Calculated properties

amorphous SiO2 with 4.1 OH per nm², band of the O-H stretch of OH bonded to Si (2 modes per cell) at the reacting site before the step O-H* + SiMe3Cl → O-SiMe3* + HCl, 1.5 nm² cell by PBEsol (remark: such values missed their lab check in r2SCAN+rVV10; one small patch, and a learned potential made the glass) → mean harmonic wavenumber weighted by IR intensity 3741 cm^-1
H:Si(001)-2×1, band of the scissor of BH2 bonded to Ge and Si (one mode per cell) at the reacting site after the step BH3(g) + H* → BH2* + H2(g) (at a surface Ge atom next to Si), 2.4 nm² cell by rev-vdW-DF2 (remark: the product may have lower forms) → ν̃_harm 1051 cm^-1
β-Si3N4(0001) functionalized with NH2 at 6.0/nm² and NH at 6.0/nm², band of the scissor of NH2 bonded to Si (3 modes per cell) at the reacting site after the step N-H* + Hf(NEtMe)4 → N-Hf(NEtMe)3* + HNEtMe, 1.5 nm² cell by rev-vdW-DF2 (remark: such values missed their lab check in r2SCAN+rVV10; the product may have lower forms) → mean harmonic wavenumber weighted by IR intensity 1498 cm^-1
hydroxylated monoclinic HfO2(-111), with 2.3 terminal OH and 2.3 bridging OH per nm², band of the Hf-O stretch of OH bonded to Hf (mixed with the torsion of OH bonded to Hf; 2 modes per cell) at the reacting site before the step O-H* + HfI4 → O-HfI3* + HI, 1.3 nm² cell by PBEsol (remark: such values missed their lab check in r2SCAN+rVV10; less sure, as it couples to atoms that were held) → mean harmonic wavenumber weighted by IR intensity 506 cm^-1
otherwise H-terminated Ge(110), gain peak (mostly the Ge-H stretch of GeH bonded to three Ge) in the infrared difference spectrum (after less before, reacting groups only, field normal to the surface, 20 cm-1 line width) of the step GeH4(g) → GeH3* + H* (at two bonded surface atoms (bare Ge and bare Ge)), 1.4 nm² cell by r2SCAN+rVV10 (remark: the product may have lower forms) → ν̃_harm 2043 cm^-1
hydroxylated alpha-Al2O3 (0001) carrying 15.3 × 10¹⁴ bridging OH/cm², gain peak (mostly the O-H stretch of hydrogen-bonded OH bonded to two Al; the higher in wavenumber of 2 such) in the infrared difference spectrum (after less before, reacting groups only, field normal to the surface, 20 cm-1 line width) of the step O-H* + Hf(OMe)4 → O-Hf(OMe)3* + MeOH, 1.4 nm² cell by r2SCAN+rVV10 (remark: such values missed their lab check in r2SCAN+rVV10; the product may have lower forms) → ν̃_harm 3454 cm^-1